Simulation summary

1. CaNi3Ge2 (P6/mmm): DFT-r2SCAN electron occupation of the 3d subshell per nickel atom 8.9, Ni 3d-band center vs. EF (occupied states) -2.12 eV, electron occupation of the 4s subshell per germanium atom 1.5, Ge 4s-band center vs. EF (occupied states) -9.53 eV, electron occupation of the 4p subshell per germanium atom 3.2, Ge 4p-band center vs. EF (occupied states) -4.03 eV